First-principles data

compound; space group; case; theory; result
ZnSr2N2; I4/mmm, #139; -; PET-MAD-S 1.6 (machine-learned potential); min. optical phonon freq. at Γ (imag. as negative) 119.7 cm^-1
ZrTaTi2Si4; Cmmm; -0.75% biaxial strain in the (001) plane; DFT-PBEsol; "lattice constant a 7.291 Å; unit-cell edge length b 8.864 Å; c 3.787 Å; mass density 6.516 g/cm3; avg. NN distance rNN 2.620 Å; shortest Ta–neighbor distance in the first coordination shell 2.589 Å"
Ni3Co2Si10; I4/mmm, #139; -; MACE-MPA-0 (machine-learned potential); incompressibility 186 GPa
WTeO6; -; 2D form; DFT-PBEsol; calculated E_gap 0.00 eV